At the DFT-r2SCAN level, a neutral molybdenum vacancy (site 3 of 4) in orthorhombic Cr3Mo5N8 in Pmm2 (32-atom cell) shows an average outward relaxation of the first-neighbor shell around the defect of 0.049 Å and a greatest distance moved by any host atom of 0.152 Å. At the PET-OMat-S (machine-learned potential) level, orthorhombic NiCoTi2Si2 in Pmc2_1 shows a formation energy from the elements of -0.81 eV per atom. According to r²SCAN+D3(BJ)-ATM, orthorhombic Zn3PtBa in Cmc2_1 has a cell volume per atom of 21.5 Å^3/atom. At the DFT-PBEsol level, a neutral chlorine vacancy in a sheet of AgBrCl (36-atom cell) (remark: doubtful) shows an E_vac − EF of 6.35 eV. At the rSCAN level, tetragonal Ga5FeTa in P4/mmm shows a density of electronic states g(E) within roughly 0.4 eV on either side of the Fermi level of 0.474 states/eV per atom. According to r²SCAN+rVV10, a nickel dopant on a zinc site (site 4 of 5) in orthorhombic Zn7PtSr2 in C222 (1 in 21) (remark: doubtful: it includes the strain energy of another functional's geometry) has an energy of substitution of 0.40 eV. According to DFT-PBEsol, hexagonal Co3N in P6_322 has a density of electronic states g(E) within roughly 0.4 eV on either side of the Fermi level of 1.258 states/eV per atom, a spin polarisation of the electronic states near the Fermi level of -42.28 % and a largest atomic spin magnetic moment of 0.828 Bohr magnetons. At the DFT-HSE06 level, the (100) surface plane of tetragonal CoTaZrSi2 in I-4m2 (7.5 Å film) (remark: doubtful: it includes the strain energy of another functional's geometry) shows a surface energy σ of 2.29 J/m2. At the DFT-r2SCAN level, a sulfur dopant on an arsenic site (site 4 of 4) in tetragonal AlGa6As7 in I-4m2 (1 in 14) shows an a-axis length of 4.018 Å, a c of 39.55 Å, an average distance from the impurity site to the 4 nearest atoms of 2.461 Å and a ΔV_atom/V_atom of 0.155 %. At the PET-MAD-S 1.6 (machine-learned potential) level, Be substituting for Si in hexagonal WSi2 in P6222 (1 in 18) shows an energy of substitution of -0.56 eV. According to MACE-MPA-0 (machine-learned potential), trigonal MgCa2O3 in P-3m1 has a formation energy from the elements of -2.94 eV per atom. According to r²SCAN+D4, the (11-20) surface plane of rhombohedral Sr2Ba5 in R-3m (3.4 Å film) has an E_vac − EF of 2.29 eV.